Calculated properties

Calculations on SrGdScZrS6 (space group Pmc21) with r2SCAN, with faces that a learned potential relaxed and DFT didn't yield an E_f (5 nm NP, from slabs relaxed by MLIP, not DFT) of -2.008 eV per atom.